Computed values

TlGeSbBr6 (P312), (11-20) surface, 14.3 Å film by HSE → average distance from each atom to its closest neighbor 2.677 angstrom, z<sub>max</sub> − z<sub>min</sub> of the slab's atomic positions 13.79 angstrom, minimum nearest-neighbour distance 2.469 angstrom
ScInGa2O6 (Cm), S substituting for O (next to 3 Ga), 1 in 18 by LDA (remark: doubtful: it includes the strain energy of another functional's geometry) → energy of substitution 1.90 eV
Ga<sub>2</sub>AlB<sub>2</sub>P<sub>5</sub>(010) (Cm), d<sub>slab</sub> = 7.1 Å by HISS → computed E<sub>g</sub> 1.96 eV
InAl3PAs3 (P3m1), neutral As vacancy (site 1 of 6), 48-atom cell, from the pure elements by GGA-PBEsol (remark: doubtful) → energy of formation 3.15 eV
cubic SrTiO3 (Pm-3m) by AM05 → longitudinal wave velocity of the polycrystalline aggregate 8.226 km/s, transverse sound velocity v<sub>t</sub> of the polycrystalline aggregate 4.852 km/s, Θ<sub>D</sub> (elastic) 701.3 K; vs experimental value: longitudinal speed of sound 8.03 km/s (perovskite structure, polycrystal), transverse speed of sound 4.77 km/s (perovskite, isotropic aggregate value), Debye temperature 689.6 K (perovskite, cubic, 298 K, from elastic constants, Hill average of single-crystal constants, ultrasonic pulse)
Mo<sub>2</sub>S<sub>3</sub>Se (Pmc2<sub>1</sub>), free-standing 2D crystal, 3L by HSE06+D3 → cleaving energy 0.39 J/m²
Al<sub>4</sub>N<sub>3</sub>P (Cmc2<sub>1</sub>), C<sub>N</sub> defect (site 1 of 2), 1 in every 18 substituted by HSE → lattice constant a 6.682 angstrom, b 11.31 angstrom, c-axis lattice parameter 5.272 angstrom, mean dopant–neighbour distance over the 4 closest atoms 1.997 angstrom, relative change in volume per atom 0.489 %
SnGeTe<sub>3</sub>(010) (Ima2), d<sub>slab</sub> = 18.9 Å by r²SCAN (remark: doubtful) → DOS within ~0.2 eV of E<sub>F</sub> 0.184 states/eV per atom
I6 Ir1 Li2 (P-31m, #162) by MACE-MPA-0 (machine-learned potential) (remark: doubtful: it includes the strain energy of another functional's geometry) → ΔH<sub>f</sub> -0.72 eV atom⁻¹
Zr5TaAsN5 (P1), middle pair by r2SCAN+SOC (remark: doubtful: it includes the strain energy of another functional's geometry) → defect pairing energy (negative when pairing is favourable) -1.129 eV
Mg<sub>4</sub>ZnIn<sub>5</sub>(110) (P4/mmm), d<sub>slab</sub> = 8.9 Å by r²SCAN → average distance from each atom to its closest neighbor 3.062 angstrom, z<sub>max</sub> − z<sub>min</sub> of the slab's atomic positions 7.084 angstrom, minimum nearest-neighbour distance 2.859 angstrom
LaAu4 (I4/mmm), (001) surface, 9.7 Å film by TM → work function φ 3.86 eV